Br on Se's site in MgZn3Se4 [P-43m] (an ordered alloy) was studied in r²SCAN with HSE06 band edges + a hydrogenic model with r²SCAN's band mass (remark: the host's gap may be too narrow; this method missed its lab check), where its (0/+) CTL above the VBM equals 2.61 eV and its (0/+) CTL below the CBM equals 0.03 eV.
Within HSE06, a vacancy–aluminum defect pair (Va_Zn–Al_Zn) in zinc-blende ZnSe [F-43m, no. 216] (ground-state configuration in each charge state) (remark: not checked against measurements) is found to have a (-/0) CTL above the VBM of 0.41 eV, a linear pressure coefficient of ε(0/-1) − E_VBM of -26 meV/GPa and a rate of change with pressure of EC − ET for the (0/-1) level of 98 meV/GPa.
interstitial Si inside the layer of free-standing monolayer WSi2N4 was studied in rev-vdW-DF2 (remark: such values missed their lab check), where its (+/2+) CTL above the VBM equals -0.57 eV, its (+/2+) CTL below the CBM equals 2.65 eV and its ε(+2/+1) vs. vacuum equals -5.91 eV.
A substitutional cobalt impurity at the niobium site in ferroelectric LiNbO3 [R3c, no. 161] was studied in HSE06 (remark: less sure for a partly filled d or f shell; a charge may not be stable; the host's gap is unsure; this method missed its lab check), where its (4-/3-) CTL above the VBM equals 4.99 eV and its (4-/3-) CTL below the CBM equals 0.14 eV.
Within HSE06, a sulfur–nitrogen defect pair (S_O–N_O) in wurtzite ZnO [P63mc, no. 186] (ground-state configuration in each charge state) (remark: its two charges lie on unlike sites or axes; not checked against measurements) is found to have a (0/+) CTL above the VBM of 0.97 eV, a linear pressure coefficient of ε(+1/0) − E_VBM of -16 meV/GPa and a rate of change with pressure of EC − ET for the (+1/0) level of 32 meV/GPa.
Within HSE06, Zn on Zr's site in ZrO2 [Pca21] (remark: the host's gap may be too narrow) is found to have a (0/2+) CTL above the VBM of 1.12 eV, a (0/2+) CTL below the CBM of 4.41 eV, a (2-/0) CTL above the VBM of 1.42 eV and a (2-/0) CTL below the CBM of 4.11 eV.
Within HISS, a vacancy–tin defect pair (Va_Ga–Sn_Ga) in InGaZnO4 [P2/m, no. 10] (cation-ordered structure, total magnetic moment 1 μB for q = -1 and 0 μB for q = -2) (remark: one charge is never the lowest (negative U); this method missed its lab check) is found to have a (2-/-) CTL above the VBM of 1.85 eV and a (2-/-) CTL below the CBM of 2.19 eV.
Within HSE06, a hydrogen–nitrogen defect pair (H_i–N_O) in alpha-quartz SiO2 (μ_tot(q = -1) = 1 μB, μ_tot(q = -2) = 0 μB, q = -2 in a metastable atomic configuration) (remark: one charge is never the lowest (negative U); the pair isn't bound at some charges) is found to have a (2-/-) CTL above the VBM of 6.33 eV and a (2-/-) CTL below the CBM of 1.49 eV.
Within DD-r²SCAN, a substitutional indium impurity at the aluminum site in α-Al2O3 (total magnetization (μB): 1 for q = -1, 0 for q = -2) (remark: one charge is never the lowest (negative U)) is found to have a (2-/-) CTL above the VBM of 8.67 eV and a (2-/-) CTL below the CBM of 1.48 eV.
A vacancy–hafnium defect pair (Va_N–Hf_Si) in beta-Si3N4 (N site surrounded by 3 Si atoms averaging 1.73 Å away, m_tot(q = +1) = 0 μB, m_tot(q = 0) = 1 μB) was studied in HISS (remark: this method missed its lab check), where its (0/+) CTL above the VBM equals 2.60 eV and its (0/+) CTL below the CBM equals 4.03 eV.
Within DD-RSH-CAM + a hydrogenic model with r²SCAN's band mass, Y on Mg's site in MgZnO2 [Pmc21] (an ordered alloy) (remark: the host's gap may be too wide; this method missed its lab check) is found to have a (0/+) CTL above the VBM of 5.65 eV and a (0/+) CTL below the CBM of 0.08 eV.
A vacancy–zinc defect pair (Va_Al–Zn_Al) in wurtzite AlN (ground-state configuration in each charge state) was studied in DD-r²SCAN (remark: the spin is unsure; its two charges lie on unlike sites or axes; not checked against measurements), where its (-/0) CTL above the VBM equals 2.12 eV, its linear pressure coefficient of ε(0/-1) − E_VBM equals -8 meV/GPa and its rate of change with pressure of EC − ET for the (0/-1) level equals 52 meV/GPa.
A substitutional carbon impurity at the nitrogen site in c-BN (total magnetization (μB): 0 for q = +1, 1 for q = 0) was studied in DD-r²SCAN, where its (0/+) CTL above the VBM equals 0.61 eV and its (0/+) CTL below the CBM equals 6.07 eV.
Within DD-r²SCAN, a zirconium–zirconium defect pair (Zr_Y–Zr_Y) in C-type Y2O3 (ground-state configuration in each charge state) (remark: the pair may not be bound; not checked against measurements) is found to have a (0/2+) CTL above the VBM of 5.63 eV, a linear pressure coefficient of ε(+2/0) − E_VBM of 14 meV/GPa and a rate of change with pressure of EC − ET for the (+2/0) level of 16 meV/GPa.
A substitutional barium impurity at the gallium site in cubic GaSb was studied in HSE06 (remark: an unsure finite-size correction; not converged with the cell's size; spin-orbit coupling matters here, and is left out; a charge may not be stable; not checked against measurements), where its (0/+) CTL above the VBM equals 0.17 eV, its (0/+) CTL below the CBM equals 0.71 eV, its (-/0) CTL above the VBM equals 0.28 eV and its (-/0) CTL below the CBM equals 0.60 eV.
Within HSE06, a titanium–phosphorus defect pair (Ti_Si–P_C) in 4H-SiC (ground-state configuration in each charge state) (remark: not checked against measurements) is found to have a (0/+) CTL above the VBM of 2.37 eV, a linear pressure coefficient of ε(+1/0) − E_VBM of 10 meV/GPa and a rate of change with pressure of EC − ET for the (+1/0) level of -8 meV/GPa.
Hf_Mo with adjacent adsorbed H in monolayer 2H-MoSe2 without substrate was studied in HSE06 (remark: depends on the cell's size; the same atoms are lower as another defect; such values missed their lab check), where its (0/+) CTL above the VBM equals -0.15 eV, its (0/+) CTL below the CBM equals 2.12 eV and its ε(+1/0) vs. vacuum equals -5.87 eV.
A substitutional titanium impurity at the hafnium site in HfZrO4 [P21, no. 4] (ordered phase of the alloy) was studied in DD-RSH-CAM (remark: less sure for a partly filled d or f shell; a charge may not be stable; the carriers may be the host's own; this method missed its lab check), where its (4-/2-) CTL above the VBM equals 6.51 eV and its (4-/2-) CTL below the CBM equals 0.21 eV.
Within dielectric-dependent range-separated hybrid r²SCAN, P substitutional at the Te site of freestanding single-layer 2H-WTe2 (remark: a charge is only barely stable; such values missed their lab check) is found to have a (0/+) CTL above the VBM of 0.11 eV, a (0/+) CTL below the CBM of 1.79 eV and an ε(+1/0) vs. vacuum of -5.09 eV.
A substitutional selenium impurity at the oxygen site in tetragonal PbTiO3 (site 1b, first coordination shell 1 × Ti, average site–Ti distance 1.76 Å) was studied in r²SCAN with HSE06 band edges (remark: the host's gap is unsure), where its (0/+) CTL above the VBM equals 0.70 eV and its (0/+) CTL below the CBM equals 2.36 eV.
a single interstitial Mo atom in a-Zn2SiO4 (averaged over the lowest-energy site in each cell) was studied in PBEsol on r²SCAN geometries (remark: not checked against measurements; a learned potential made the glass; charge or spin leaves the guest in some cells; an electronic state is unsure; this method may prefer other sites; inside a band), where its (0/+) CTL above the VBM equals 2.40 eV.
A substitutional scandium impurity at the magnesium site in MgO [Fm-3m, no. 225] (total magnetization (μB): 0 for q = +1, 1 for q = 0) was studied in HISS (remark: this method missed its lab check), where its (0/+) CTL above the VBM equals 6.81 eV and its (0/+) CTL below the CBM equals 1.00 eV.
Within HSE06, interstitial P in zinc-blende InP [F-43m] (net spin 0 μB at charge +1 and 1 μB at charge 0) is found to have a (0/+) CTL above the VBM of 0.98 eV and a (0/+) CTL below the CBM of 0.37 eV.
A vacancy–boron defect pair (Va_Ge–B_Ge) in zinc-blende SiGe [F-43m, no. 216] (ordered alloy, total magnetic moment 1 μB for q = 0 and 0 μB for q = -1) was studied in HISS (remark: the same atoms are lower as another defect; the spin is unsure; this method missed its lab check), where its (-/0) CTL above the VBM equals 0.73 eV and its (-/0) CTL below the CBM equals 0.62 eV.
Within DD-r²SCAN, a substitutional mercury impurity at the tin site in cassiterite (SnO2) (total magnetization (μB): 1 for q = +1, 2 for q = 0) is found to have a (0/+) CTL above the VBM of 0.94 eV and a (0/+) CTL below the CBM of 3.05 eV.
A substitutional manganese impurity at the boron site in cubic BAs [F-43m, no. 216] (total magnetization (μB): 3 for q = +1, 4 for q = 0) was studied in DD-r²SCAN (remark: may be a broken-symmetry spin state), where its (0/+) CTL above the VBM equals 0.09 eV and its (0/+) CTL below the CBM equals 1.79 eV.
Within r2SCAN, a substitutional ruthenium impurity at the titanium site in tetragonal SrTiO3 (total magnetization (μB): 3 for q = +1, 2 for q = 0) (remark: depends on the cell's size; may include a distortion of the host itself; this method missed its lab check) is found to have a (0/+) CTL above the VBM of 1.46 eV and a (0/+) CTL below the CBM of 0.85 eV.
Within DD-r²SCAN, a substitutional nickel impurity at the aluminum site in rhombohedral LaAlO3 [R-3c, no. 167] (ground-state configuration in each charge state) (remark: not checked against measurements) is found to have a (-/0) CTL above the VBM of 1.82 eV.
A substitutional hafnium impurity at the gallium site in luzonite Ga3AlAs4 [P-43m, no. 215] (ordered phase of the alloy) was studied in HSE06 (remark: spin-orbit coupling matters here, and is left out; less sure for a partly filled d or f shell; this method missed its lab check), where its (0/+) CTL above the VBM equals 1.35 eV and its (0/+) CTL below the CBM equals 0.32 eV.
Within r²SCAN with HSE06 band edges, a titanium interstitial defect in cubic La2O3 (remark: a lower state may be missing; less sure for a partly filled d or f shell; r2SCAN misplaces the host's 4f levels; the host's gap may be too narrow) is found to have a (2+/3+) CTL above the VBM of 3.38 eV, a (2+/3+) CTL below the CBM of 1.54 eV, a (+/2+) CTL above the VBM of 3.77 eV, a (+/2+) CTL below the CBM of 1.16 eV, a (0/+) CTL above the VBM of 4.36 eV and a (0/+) CTL below the CBM of 0.56 eV.
S on O's site next to a vacancy of O in monoclinic HfO2 [P21/c] (on the O site with 3 Hf neighbours at a mean 2.08 Å and the O site with 3 Hf neighbours at a mean 2.08 Å, net spin 1 μB at charge -1 and 0 μB at charge -2) was studied in r2SCAN (remark: it has rearranged away from the named sites; one charge is never the lowest (negative U); this method missed its lab check), where its (2-/-) CTL above the VBM equals 4.53 eV and its (2-/-) CTL below the CBM equals 0.06 eV.
Within DD-RSH-CAM, a nickel interstitial defect in fluorite CeO2 (remark: a lower state may be missing; less sure for a partly filled d or f shell; r2SCAN misplaces the host's 4f levels; this method missed its lab check) is found to have a (0/2+) CTL above the VBM of 3.68 eV and a (0/2+) CTL below the CBM of 1.46 eV.